First-principles data

Task: estimate the DFT-PBE result for zinc blende indium monobismuthide (remark: doubtful).
Answer: density of electronic states g(E) within roughly 0.2 eV on either side of the Fermi level 0.091 states/eV per atom

Task: estimate the DFT-r2SCAN result for CaCu5-type YCu5 [P6/mmm] (remark: doubtful: the average over energy may be far from the value at the Fermi level itself, and can even change the other way).
Answer: density of electronic states g(E) within roughly 0.2 eV on either side of the Fermi level 0.519 states/eV per atom

Q: What does DFT-PBEsol give for w-boron nitride (+1% biaxial strain in the (11-20) plane)?
A: The total energy per atom referenced to zero strain is 3.558 meV/atom and the mean in-plane stress σ∥ (positive = tensile) is 10.01 GPa.

Task: estimate the DFT-r2SCAN result for Ta2Si3C5 [I-4m2] (+1.6% biaxial strain in the (001) plane).
Answer: theoretical Eg 0.00 eV